When gallium sesquitelluride (No. 109) is calculated with r2SCAN with spin–orbit coupling (remark: The undoped crystal's own electrons and holes change the coefficient by 10 μV/K or more up to 10¹⁸ per cm³ at 900 K, and the second set's often at heavier doping and lower temperature too. Those values hang on the gap, and on giving electrons and holes the same relaxation time. r2SCAN usually makes a gap too narrow. HSE06 gives these bands a gap of 1.41 eV), the undoped Seebeck coefficient (a, 600 K) is 2 μV/K, the undoped Seebeck coefficient (a, 900 K) is 7 μV/K, the undoped Seebeck coefficient (c, 600 K) is -502 μV/K and the undoped Seebeck coefficient (c, 900 K) is -312 μV/K.